DFT results

## gallium arsenide, S-N pair (SAs–NAs), charge 0, spin 1/2, about Cs symmetry, nucleus: As with 4 Ga at 2.44 to 2.55 Å, 2.55 Å from the atom with the most spin, mean of 2 alike
HSE06 hybrid DFT results
remark: this charge is never the stable one; probably depends on the cell's size
quadrupole coupling eQVzz/h of ⁷⁵As: 26.4 MHz
field-gradient asymmetry η: 0.22
net spin on the atom (in its Voronoi cell): 0.052 electrons
net s spin on the atom (in its PAW sphere): 0.007 electrons
net p spin on the atom (in its PAW sphere): 0.019 electrons
net d spin on the atom (in its PAW sphere): 0.001 electrons